## intermediate in the aqueous cleavage of the Ge-Ge bond of GeH(GeH3)(OH)-GeH3 (a cluster model of germanium) by water (helped by H3PO4), 3 further explicit waters, etchant at 1 mol/L, direct path with no adduct; at this point: with the bond broken and a new group on the center
ωB97M-V/SMD//B3LYP-D4 results
q_IAO(central Ge): 1.03 e
intrinsic atomic orbital (IAO) charge of the departing germanium: -0.31 e

## the third transition state in the aqueous cleavage of the Ge-Si bond of Ge(SiH3)2(OH)-SiH3 (a cluster model of SiGe) by NH2O⁻, 3 further explicit waters, etchant at 1 mol/L, associative path; at this point: H transfer
ωB97M-V/SMD//B3LYP-D4 results
q_IAO(central Ge): 0.81 e
intrinsic atomic orbital (IAO) charge of the departing silicon: -0.01 e